According to r2SCAN-L, Pt₄YBa in F4̄3m, cubic has an average volume per atom of 20 Å³ per atom.